Computed values

amorphous mixed oxide of indium, gallium and zinc in the atomic proportions 5:1:3, In atom (bonded to 6 O; 2.60 Å from the defect) at interstitial H (charge -1; as a hydroxyl; nearest metals In at 2.4 Å, In at 2.6 Å, In at 2.6 Å, Ga at 2.7 Å and In at 3.0 Å) by r2SCAN (remark: such values missed their lab check, which had only other elements; a learned potential made the glass; the structure isn't a minimum in HSE06; it may ionize in a larger cell; metals trap two of the electrons, and in HSE06 such forms are almost never as stable as charge +1) -> ¹¹⁵In C_Q 199 MHz, EFG asymmetry parameter η 0.51